Q: What does PBEsol give for H at the Σ3(110) twist GB in bcc Mo (with 1.19 solute atoms per square nanometre) (remark: the same calculation in r2SCAN missed its lab check)?
A: The energy change on moving the solute from its most stable bulk Mo site to the most stable segregation site (negative if bound) is -0.59 eV.